Calculated properties

Ta2NbMn3Co3Ga3 (space group Imm2)
functional: HSE06
volume per atom: 13 Å^3/atom

CaAlAg4 (space group F-43m)
functional: PBEsol
directionally averaged bare plasma frequency: 5.215 eV
direction-averaged ρλ: 12.06 10⁻¹⁶ Ω m²
ν_H: 0.364
polycrystalline longitudinal sound velocity: 4.074 km/s
transverse wave speed c_T in a polycrystalline solid: 1.884 km/s
θ_D from the mean sound velocity: 235.8 K